rev-vdW-DF2 gives Ir(111) with adsorbed Ir(CH₂CHCH) a Bader charge on the adsorbate (net) of 0.01 e, a ΔΦ (after minus before adsorption) at one adsorbate per 1.03 nm² of -0.86 eV and a highest unscaled harmonic adsorbate frequency ω_max of 3088 cm^-1.
PBEsol ΔSCF on r2SCAN+rVV10 geometries gives an N atom (bonded to 2 C and Al; one of 2 alike) of intact adsorbed Al(NMe2)3 on amorphous Al₂O₃ surface with OH at an areal density of 7.2 nm⁻² (adsorbed at an areal density of 0.90/nm²) (remark: not checked against measurements; one small patch, and a learned potential made the glass; the surface is metastable, as it has a lower form; at best metastable, as a reacted form is lower; a bond of the surface opens) a ΔE_B(N 1s) relative to N bonded to 2 C and Al in Al(NMe2)3(g) of -0.77 eV.